{"compound": "WMoTe4", "space_group": "P-6m2", "method": "LDA", "lowest optical phonon frequency at Γ (imaginary shown as negative) [1/cm]": 27.94}
{"compound": "monoclinic Sn₂GeGa", "space_group": "No. 8", "method": "PBEsol", "volume per atom [A^3/atom]": 22.3}
{"compound": "tetragonal Ti₂CO₂", "space_group": "No. 119", "system": "ε_biax = -1.2% in the (110) plane", "method": "PBE+D3(BJ)", "ε_zz (z normal to the (110) plane) [%]": 0.981}
{"compound": "hexagonal titanium monosulfide", "space_group": "No. 186", "method": "PBEsol", "D_calc [g/cm³]": 3.653, "mean NN distance [Å]": 2.315, "a [Å]": 3.427, "c lattice constant [Å]": 7.146, "shortest interatomic distance involving Ti [Å]": 2.315, "experiment": "TiS (hexagonal, P63/mmc): density 4.46 g/cm³ (theoretical density)"}
{"compound": "ZnCdGe2O6", "space_group": "R3", "system": "at 10 GPa", "method": "PBEsol", "a [Å]": 5.008, "c lattice constant [Å]": 13.96, "D_calc [g/cm³]": 6.884, "mean NN distance [Å]": 1.904, "average distance from the Ge site to its 6 nearest neighbors [Å]": 1.897}
{"compound": "tetragonal NbSi₄C₅", "space_group": "No. 119", "system": "under uniaxial strain of +1% in the [001] direction", "method": "PBE", "a [Å]": 3.128, "c lattice constant [Å]": 23.11, "D_calc [g/cm³]": 3.897, "mean NN distance [Å]": 1.926, "minimum first-shell coordination distance d_min of Nb [Å]": 2.092, "maximum first-shell bond length around niobium [Å]": 2.092}
{"compound": "rhombohedral Y₂NiAlO₆", "space_group": "No. 148", "system": "ε_biax = -1% in the (0001) plane", "method": "PBEsol", "a [Å]": 5.270, "c lattice constant [Å]": 12.56, "D_calc [g/cm³]": 5.928, "mean NN distance [Å]": 1.945, "minimum first-shell coordination distance d_min of Y [Å]": 2.210, "maximum first-shell bond length around yttrium [Å]": 2.210}
{"compound": "tetragonal Ti₂NbN₃", "space_group": "No. 139", "system": "ε_biax = -1.2% in the (001) plane", "method": "PBEsol", "a [Å]": 2.987, "c lattice constant [Å]": 12.84, "D_calc [g/cm³]": 6.684, "mean NN distance [Å]": 2.090, "minimum first-shell coordination distance d_min of Nb [Å]": 2.112, "maximum first-shell bond length around niobium [Å]": 2.177}
{"compound": "hexagonal VMoTe₄", "space_group": "No. 187", "system": "lattice fixed to that of WMoTe₄", "method": "rev-vdW-DF2", "mean NN distance [Å]": 2.715, "average distance from the V site to its 6 nearest neighbors [Å]": 2.697}
{"compound": "EuMn4P12", "space_group": "Im-3", "method": "PBE+U", "a [Å]": 7.966}
{"compound": "Hf3ZrSe3STe4", "space_group": "Cm", "system": "-0.8% uniaxial strain along [010]", "method": "LDA", "computed band gap [eV]": 0.00}
{"compound": "TiHfCN", "space_group": "R3m", "system": "+3% uniaxial strain along [0001]", "method": "r2SCAN", "electronic DOS in a window of about ±0.2 eV centered on the Fermi energy [states/eV per atom]": 0.301, "Fermi velocity averaged over the Fermi surface [10⁵ m/s]": 6.700, "strain energy [meV per atom]": 13.64, "σ (uniaxial, tension positive) [GPa]": 13.28}
{"compound": "orthorhombic silica", "space_group": "No. 70", "system": "under uniaxial strain of +1.2% in the [001] direction", "method": "PBEsol", "harmonic mean of the directional hole effective masses [mₑ]": 2.342, "strain energy [meV per atom]": 0.527, "σ (uniaxial, tension positive) [GPa]": 1.114}
{"compound": "tetragonal PTO", "space_group": "No. 140", "system": "under 16 GPa", "method": "PBE0", "computed minimum direct energy gap [eV]": 3.450}
{"compound": "trigonal Tl₂As₂HfS₆", "space_group": "No. 147", "method": "PBE", "formation enthalpy [eV atom⁻¹]": -0.62}
{"compound": "hexagonal CoZn", "space_group": "No. 187", "system": "ε_biax = +0.75% in the (0001) plane", "method": "PBEsol", "a [Å]": 2.577, "c lattice constant [Å]": 4.080, "D_calc [g/cm³]": 8.797, "mean NN distance [Å]": 2.525, "minimum first-shell coordination distance d_min of Co [Å]": 2.525, "maximum first-shell bond length around cobalt [Å]": 2.577}